First-principles data

Within r²SCAN+rVV10, the reaction Sr-O + H2O → Sr-OH + H-O of one molecule with one Sr-O bond in a-SrTiO3 (at one 2.65 Å bond picked as typical, with the attacked Sr bonded to 7 O, and the leaving O to 1 Ti and 3 Sr at angles of 101°, 116° and 125° to the bond, with the molecule beside it, before it reacts) (remark: a learned potential made the glass; other bonds change too) is found to have a distance from the attacked Sr to the leaving O of 4.40 Å, a distance from the attacked Sr to the molecule's O of 2.45 Å, a distance from the molecule's O to the transferred H of 1.06 Å and a distance from the leaving O to the transferred H of 1.39 Å.

Hf0.5Zr0.5O2:Ca,Nb (6.25 and 12.5 cat%, respectively) in the monoclinic P21/c phase (stress-free, one quasi-random Hf13Zr13Nb4Ca2O64 cell) was studied in HSE06 on r²SCAN+rVV10 geometries (remark: not checked against measurements), where its energy relative to the polar Pca21 phase equals -79.2 meV per formula unit.

Tin as a solute on the (0001) face of hexagonal Ru (P6_3/mmc, no. 194) (unreconstructed, with the A step (close-packed, with a square microfacet), on the vicinal (01-19) surface with terraces 10.5 Å wide on average, between A and B steps in turn, one Sn per 8.1 Å of step, with Sn in place of a top-layer Ru atom at the step's foot) was studied in DFT-PBEsol (remark: converged only to about 0.04 eV), where its change in the work function from the clean surface's equals -0.06 eV.

the reaction Mo((CH3)3CN)(N(CH3)2)2* → Mo((CH3)3CN)(N(CH3)2)* + N(CH3)2* on Mo(321) was studied in optB88-vdW//rev-vdW-DF2 (remark: this method puts whole depositions too far uphill; a ligand is bound by another atom than usual), where its reaction energy (each species adsorbed separately) equals -1.25 eV.

Within r²SCAN+rVV10, ClF3 adsorbed on Ge(100)-(2×1), with one H on each dimer atom (coverage 0.78 per nm², intact) (remark: at best metastable, as a reacted form is lower in r2SCAN+rVV10) is found to have a net Bader charge on the adsorbate of -0.48 e and a vacuum level shift on adsorption of 0.80 eV.

Within RPBE//r²SCAN+rVV10, the reaction Si2H6(g) → Si2H5* + H* (dissociative adsorption) at two neighbouring rebonded atoms at a step's foot (bare Ge and bare Ge) on stepped silicon (001)-(2×1) surface, rebonded SB edge structure, all other surface sites capped by H (4.73 nm² cell) (remark: not checked against measurements) is found to have an adsorption energy before reaction (negative if bound) of 0.08 eV and a reaction energy (from the separated reactants to the product) of -1.37 eV.

Within ωB97M-V//r²SCAN+rVV10 with a CCSD(T) cluster correction, the etch step (*O)3Si(OH) + HF(g) + MeOH(g) → (*O)3SiF + CH3OH(g) + H2O(g) (HF replacing OH, with MeOH as the proton's relay) on a-SiO2 surface, OH coverage 4.1 nm⁻² (at a site where one Si atom starts bonded to O at 1.59, O at 1.61, O at 1.64, O at 1.65 Å, 1.45 nm² cell) (remark: r2SCAN+rVV10 missed its lab check on barriers; a better way to the gas may need less; one patch of a glass that a learned potential made; one site of one small amorphous model; the surface is metastable, as it has a lower form) is found to have an overall barrier (largest rise from any state to a later one, desorption included) of 1.17 eV.

the 8-formula-unit perovskite SrHfO3 cell containing 1 Mg and 2 Ta in place of Hf atoms (lowest arrangement found, stress-free, space group P-1) was studied in DFT-PBEsol (remark: not checked against measurements), where its calculated band gap equals 3.48 eV.

Within HSE06+D3(BJ)//r²SCAN+rVV10, an individual Pt atom on an uncovered GaN(10-10) substrate (unreacted with the surface) (remark: the same calculation in r2SCAN+rVV10 missed its lab check) is found to have a binding energy against the free atom (positive if bound) of 3.81 eV.

the gas-phase dissociative ionization e⁻ + Ru(cod)(CO)3 → Ru(CO)3⁺ + cod + 2 e⁻ (cod: 1,5-cyclooctadiene) was studied in B2GP-PLYP-D3(BJ)//ωB97X-D3(BJ) (remark: not checked against measurements), where its thermochemical threshold energy at 0 K equals 10.53 eV.

Within PBE0-D3(BJ)//ωB97M-V, the gas-phase reaction Ti(NMe2)3(OtBu) → Ti(NMe2)3(OH) + Me2C=CH2 (remark: not checked against measurements) is found to have an activation enthalpy at 298 K (one step) of 240.8 kJ/mol.

An interstitial C atom in wurtzite AlN (charge +2, atom: Al with 4 N at 1.87 to 2.18 Å, 1 C at 1.92 Å and 3 Al at 2.63 to 2.64 Å, 1.9 Å from the defect) was studied in PBEsol ΔSCF on r²SCAN geometries (remark: such values missed their lab check, which had only other elements), where its core-level Al 2p binding-energy shift (relative to the perfect crystal) equals 1.01 eV.

Within PBEsol on HSE06 geometries, As on O's site in monoclinic HfO2 (P21/c) (charge 0, spin 1/2, on the O site with 3 Hf at a mean 2.08 Å, about C1 symmetry, nucleus: O with 3 Hf at 2.02 to 2.27 Å, 2.64 Å from the atom with the most spin) (remark: this charge is never the stable one) is found to have an isotropic ¹⁷O hyperfine coupling a of -15.0 MHz, an axial ¹⁷O hyperfine coupling b (A∥ = a + 2b) of -11.3 MHz, a quadrupole coupling eQVzz/h of ¹⁷O of 0.42 MHz and a net spin on the atom (in its Voronoi cell) of 0.076 electrons.

Within PBEsol ΔSCF on r²SCAN+rVV10 geometries, a C atom (bonded to 3 H and C; one of 3 alike) of gaseous triethylantimony (SbEt3) (isolated molecule) (remark: its lab check passed, but lacked some of these elements) is found to have a core-level C 1s binding energy (from the vacuum level, calibrated to one measured line) of 290.43 eV and a core-level C 1s binding-energy shift (relative to C bonded to 4 H in gaseous CH4) of -0.41 eV.

Within ωB97M-V/SMD//B3LYP-D4 with no outer waters and a literature proton hydration energy, the aqueous acid–base equilibrium [Cu(C3H3O4)(H2O)2] ⇌ H⁺ + [Cu(C3H2O4)(H2O)2]⁻ (ligand, in any protonation state: malonate) (remark: this method missed its lab check; the method's mean absolute error on like measurements is 4.1 log units) is found to have a pKa at 25 °C of 7.1 and a standard Gibbs energy of reaction at 25 °C of 40.3 kJ/mol.

The reaction Si2H6(g) → Si2H5* + H* (dissociative adsorption) at the two atoms of one dimer (bare Si and bare Si) on clean Si(001)-2×1 with one As atom just underneath the site (2.36 nm² cell) was studied in transition-state theory on r²SCAN+rVV10 (remark: this method missed its lab check on barriers; a lower path may exist), where its log10 of the rate of crossing the barrier in s⁻¹ (from the gas at 1 Torr, per free site, 400 °C) equals 2.1, its log10 of the rate of crossing the barrier in s⁻¹ (from the gas at 1 Torr, per free site, 600 °C) equals 2.1, its log10 of the rate of crossing the barrier in s⁻¹ (from the gas at 1 Torr, per free site, 800 °C) equals 2.1, its log10 of the rate of crossing the barrier in s⁻¹ (from the gas at 1 Torr, per free site, 1000 °C) equals 2.2, its log10 of the rate constant of crossing the barrier in s⁻¹ (from the adsorbed state, 400 °C) equals 9.0 and its log10 of the rate constant of crossing the barrier in s⁻¹ (from the adsorbed state, 600 °C) equals 9.8.